MoOBr(a) → MoO(a) + Br(a) on the Si-terminated (110) face of Mo3Si by optB88-vdW//rev-vdW-DF2 (remark: the same calculation in rev-vdW-DF2 missed its lab check) -> forward activation barrier from the adsorbed reactant 0.61 eV
dissociation of adsorbed AlCl2 into adsorbed AlCl and Cl on the Al/Co-terminated CoAl(110) surface by r2SCAN+rVV10//rev-vdW-DF2 (remark: the same calculation in rev-vdW-DF2 missed its lab check; the slab's lower magnetic state isn't used) -> forward activation barrier from the adsorbed reactant 0.22 eV
Si2H6(ads) → SiH3SiH2(ads) + H(ads) on Mo(110) at a Cl precoverage of 5.3 nm⁻², lateral cell area: 1.12 nm² by RPBE//rev-vdW-DF2 (remark: an adsorbate has partly split; it may split as it lands; the top lies below the separated reactants or products) -> forward activation barrier from the adsorbed reactant 0.05 eV
cyclo[CH(CH3)CH2CH2CH2CH2]* + * → cyclo[C(CH3)CH2CH2CH2CH2]* + H* over Ru(0001) by RPBE//rev-vdW-DF2 (remark: the reactant is unbound in this method, so this means little) -> forward activation barrier from the adsorbed reactant 1.25 eV